Simulation summary

Cs₂MgPbSSe₃ [Cm, No. 8] / DFT-PBEsol / calculated band gap 1.12 eV